DFT results

low-density a-InGaZnO₄ model with ρ = 5.24 g·cm⁻³, Zn atom (bonded to 4 O; 3.06 Å from the defect) at interstitial H (charge -1; as H on metal; nearest metals Zn at 1.6 Å, Zn at 2.6 Å, Ga at 2.7 Å, Zn at 3.1 Å and In at 3.1 Å)
functional: LAK on r2SCAN geometries
remark: such values missed their lab check; a learned potential made the glass; usually not the lowest form at this charge
quadrupole coupling C_Q of ⁶⁷Zn: -24.5 MHz